Computed values

Nb5Ta2N7 (P-6m2), phosphorus substituting for nitrogen (P_{N}) (site 3 of 4), 4.76% P substitution; r2SCAN; lattice parameter along the a axis 2.971 Å; c lattice constant 20.30 Å; average distance from the dopant site to its 6 nearest neighbors 2.360 Å; ΔV_atom/V_atom 2.248 %
Li2SO4 (Cmcm); HSE06; lattice parameter along the a axis 5.538 Å; unit-cell parameter b 8.157 Å; c lattice constant 6.097 Å
ZnBr2 (I-42d); r2SCAN; lattice parameter along the a axis 5.806 Å; c lattice constant 10.69 Å; mass per unit volume 4.152 g/cc; average nearest-neighbor distance 2.422 Å; shortest interatomic contact 2.422 Å [lab value: ZnBr2 (I41/acd): density = 4.219 g/cm³]
Bi2In3AgAu4 (P3m1); PBEsol; lattice parameter along the a axis 4.469 Å; c lattice constant 13.68 Å
Zn4Mg2S5Se (Cm), indium substituting for zinc (In_{Zn}) (site 2 of 4), 1/12 substitution; r2SCAN; lattice parameter along the a axis 14.60 Å; unit-cell parameter b 3.925 Å; c lattice constant 9.406 Å; average distance from the dopant site to its 4 nearest neighbors 2.668 Å; ΔV_atom/V_atom 2.435 %
Co2Pt4AuCu (P4mm), Fe substituting for Co (site 2 of 2), 25% Fe; PBEsol; lattice parameter along the a axis 2.720 Å; c lattice constant 14.99 Å; average distance from the dopant site to its 12 nearest neighbors 2.654 Å; ΔV_atom/V_atom 0.378 %
TiFe2Al (Fm-3m); PBEsol; lattice parameter along the a axis 5.759 Å; mass per unit volume 6.488 g/cc; average nearest-neighbor distance 2.494 Å; shortest interatomic contact 2.494 Å [lab value: a = 5.879 Å (L2_1)]
AgIn4Ni (P4/mmm); r2SCAN; lattice parameter along the a axis 3.119 Å; c lattice constant 12.72 Å; mass per unit volume 8.398 g/cc; average nearest-neighbor distance 2.892 Å; average distance from In to its 12 nearest neighbors 3.141 Å
Al3Ga2N5 (Imm2), germanium substituting for gallium (Ge_{Ga}), 1/10 substitution; r2SCAN; lattice parameter along the a axis 3.127 Å; unit-cell parameter b 15.64 Å; c lattice constant 4.416 Å; average distance from the dopant site to its 4 nearest neighbors 1.887 Å; ΔV_atom/V_atom 0.036 %
SiGe (Imm2); r2SCAN; lattice parameter along the a axis 7.851 Å; unit-cell parameter b 7.853 Å; c lattice constant 11.07 Å
LaBr2 (R3m); rev-vdW-DF2; lattice parameter along the a axis 4.084 Å; c lattice constant 20.68 Å; mass per unit volume 4.981 g/cc; average nearest-neighbor distance 3.041 Å; avg. interlayer spacing 6.894 Å
chalcopyrite CdSiP2, iron substituting for cadmium (Fe_{Cd}), 1/10 substitution; HSE06; lattice parameter along the a axis 5.671 Å; c lattice constant 10.47 Å; average distance from the dopant site to its 4 nearest neighbors 2.441 Å; ΔV_atom/V_atom -0.937 %